Formula; Symmetry; System; Functional; Remark; Result
GaAs; -; Ti migration by the interstitial mechanism, zinc-blende, charge +1, unpaired electrons: 3; DFT-HSE06; -; activation energy for 3D migration 1.58 eV
CaKF3; Pnma; excess electron self-trapped as a small polaron; DFT-r2SCAN; -; "trapping energy E_trap 0.39 eV; level depth from the CBM (E_CBM − E) 2.51 eV; distortion energy E_dist 2.12 eV"
Ge8Se7S; P-1; (-112) surface plane, Se3S-terminated, with 4 Se beneath, from the bulk band edges; DFT-HSE06; -; electron affinity χ 4.03 eV
zinc-blende ZnS; F-43m; Ag on Zn's site next to Na on Zn's site; DFT-HSE06; -; "μ_spin(q = 0) 0 μB; μ_spin(q = -1) 1 μB; μ_spin(q = -2) 0 μB"
antiperovskite SnYb3O; -; -; DFT-r2SCAN; -; formation energy per atom -1.78 eV atom⁻¹
Pd3Fe; I4/mmm; (001) surface plane, terminated by 2 Pd, with FePd beneath and, on the other side, FePd-terminated, with 2 Pd beneath; DFT-r2SCAN; -; "mean surface energy γ 1.81 J/m2; tensile surface stress averaged over both faces and all in-plane directions 2.1 N/m"
MgSe; R3m; (10-14) surface plane, Se-terminated, with Mg beneath, from the bulk band edges; r2SCAN+rVV10; -; ionization energy 6.25 eV
SrIn2Se4; Fddd; In vacancy, site 32h at 0.09 0.0 0.95; r2SCAN+rVV10 with HSE06 band edges; further charges may be stable; "zero-phonon line for electron capture in charge state +1 1.29 eV; relaxation energy for electron capture in charge state +1 1.01 eV"